Simulation summary

Task: estimate the GGA-PBEsol result for Pb2SbNbO6 in Amm2.
Answer: longest Sb bond length in the first coordination shell 2.098 Å

Q: What does MACE-MPA-0 (machine-learned potential) give for AlAuOSe in P4/nmm?
A: The lowest optical phonon frequency at Γ (imaginary shown as negative) is 21.85 cm^-1.